First-principles data

When In2B2N2AsP (Pm, No. 6) is calculated with revPBE (remark: doubtful: it includes the strain energy of another functional's geometry), the energy of mixing from InBNP and InBNAs in the P3m1 structure is 0.060 meV/atom.

When In4B4N4As3P (P3m1, No. 156) is calculated with GGA-PBEsol, the energy of mixing from InBNP and InBNAs in the P3m1 structure is -0.103 meV/atom.